| Compound | Symmetry | Method | Density of states within about 0.4 eV of the Fermi energy [states/eV per atom] | DOS spin polarization near EF [%] | Maximum spin magnetic moment on a single atom [μB] |
|---|---|---|---|---|---|
| TaWMo₂Co₁₂ | P-6m2 | SCAN+rVV10 | 0.597 | -0.93 | 0.643 |